DFT results

crystal	case	theory	remark	result
heavily tin-doped 3C-SiC (F-43m) with 0.926% silicon-site substitution (4.5×10²⁰ cm⁻³)	periodic charge-neutral doping, pristine r2SCAN lattice constants, SOC not included	TASK on r2SCAN geometries	not checked against measurements	band velocity relative to the undoped band's (corrected for the array's band folding, conduction band, at the level that one electron per dopant would reach) 1; spectral weight kept by the unfolded band (conduction band, at the level that one electron per dopant would reach) 99 %; share of the band on Sn (conduction band, at the level that one electron per dopant would reach) 1.1 %; share of the band on the replaced atom before doping (conduction band, at the level that one electron per dopant would reach) 0.6 %
As-doped Si (Fd-3m, 2.3×10²⁰ cm⁻³, 0.463 at.% substitutional As)	periodic charge-neutral doping, pristine r2SCAN lattice constants, SOC not included	TASK on r2SCAN geometries	not checked against measurements	band velocity relative to the undoped band's (corrected for the array's band folding, at the Fermi surface) 0.95; spectral weight kept by the unfolded band (at the Fermi surface) 95 %; share of the band on As (at the Fermi surface) 2.7 %; share of the band on the replaced atom before doping (at the Fermi surface) 0.5 %